DFT results

Calculations on the reaction OH* + aniline → NHPh* + H2O on a-SiO2 (4.1 OH/nm²) (lateral cell area: 1.45 nm²) with optB88-vdW//r2SCAN+rVV10 (remark: not checked against measurements; one patch of a glass that a learned potential made; the slab has a lower form) yield a reaction energy (from the separated reactants to the separated products) of 0.40 eV. Calculations on out-diffusion of hydrogen at the (0001) face of ruthenium (H_sub → H_ads without quantum tunneling, 1.7 atoms nm⁻², minimum-energy sites, subsurface site taken within the first 2.15 Å) with BEEF-vdW + harmonic transition-state theory on rescaled rev-vdW-DF2 geometries and vibrations (remark: almost no barrier, so only a formal rate) yield a log10 of the rate constant in s⁻¹ (200 °C) of 12.8, a log10 of the rate constant in s⁻¹ (300 °C) of 12.8 and a log10 of the rate constant in s⁻¹ (400 °C) of 12.9. Calculations on an In atom (bonded to 4 O and 1 H; to 5 O without the defect; 1.90 Å from the defect) at an O vacancy holding one H (charge -1; as H on metal; the missing O was bonded to 1 In and 2 Ga; nearest metals Ga at 1.6 Å, In at 2.1 Å, Ga at 2.5 Å, Zn at 3.4 Å and In at 3.5 Å) in low-density a-InGaZnO4 (ρ = 5.53 g/cm³) with HSE06 on r2SCAN geometries (remark: such values missed their lab check, which had only other elements; a learned potential made the glass; metals trap two of the electrons, and in HSE06 such forms are almost never as stable as charge +1; includes a lasting rearrangement of the glass) yield a quadrupole coupling C_Q of ¹¹⁵In of 192 MHz. With r2SCAN on r2SCAN+rVV10 geometries, we obtain for a surface Si atom (bonded to H and 3 Si; 1.5 Å below the surface's top heavy atom; one of 4 alike) of OH/H-terminated Si(100)-(2×1) (one of each per dimer, all OH on the same side of the dimer row) a Bader charge of Si (ground state) of 0.65 e and a Bader charge of Si (with the core hole, counting its charge) of -0.72 e.